{"formula": "Ga4Te5S", "sg": "Cm, monoclinic", "xc": "r2SCAN", "average bond length from S to its 2 closest atoms [angstrom]": 2.339, "average bond length from Te to its 2 closest atoms [angstrom]": 2.624}
{"formula": "AlGaInP3", "sg": "Cc, monoclinic", "xc": "MACE-MPA-0 (machine-learned potential)", "remark": "without LO-TO splitting", "ω_max(Γ) [cm⁻¹]": 408}
{"formula": "RhCaN", "sg": "P4_2/mmc, tetragonal", "xc": "r2SCAN", "cell volume per atom [Å³/atom]": 16.0}
{"formula": "PtCoNi2Si2", "sg": "P4mm", "xc": "r2SCAN", "min. optical phonon freq. at Γ (imag. as negative) [cm⁻¹]": 106.9}
{"formula": "Ca4Au4Bi3As", "sg": "Imm2", "xc": "PET-OMat-S (machine-learned potential)", "cell volume per atom [Å³/atom]": 26.2}
{"formula": "MnCo4Ga3", "sg": "R-3m", "case": "-2.4% biaxial strain in the (0001) plane", "xc": "SevenNet-0 (machine-learned potential)", "min. optical phonon freq. at Γ (imag. as negative) [cm⁻¹]": 117.6}
{"formula": "GaAlIn2SbAs3", "sg": "Cm, monoclinic", "xc": "r2SCAN", "E_f [eV/atom]": -0.38}
{"formula": "ScRbGeBr2Cl4", "sg": "C2, monoclinic", "xc": "PBEsol", "average ε∞": 3.463, "zero-frequency electronic refractive index (directional average)": 1.861}
{"formula": "Hg4STeSe2", "sg": "Cm, monoclinic", "xc": "r2SCAN", "E_f [eV/atom]": -0.21}
{"formula": "Zr3Pd4Bi4", "sg": "I-42m", "xc": "PBEsol", "electron band mass [m0]": 0.25}
{"formula": "SnZrICl5", "sg": "P1", "xc": "HSE06", "remark": "doubtful: this method may have relaxed the cell to another structure than the given one", "harmonic average of the effective mass of holes over crystal directions [m0]": 1.545, "highest Gamma-point phonon wavenumber of the calculated cell [cm⁻¹]": 352.0}
{"formula": "Sb4Se3", "sg": "Pnma, orthorhombic", "xc": "PET-OMat-S+D3(BJ) (machine-learned potential)", "remark": "doubtful: it relaxed to a cell whose proportions differ from the given one's by over 8%", "cell volume per atom [Å³/atom]": 29.5}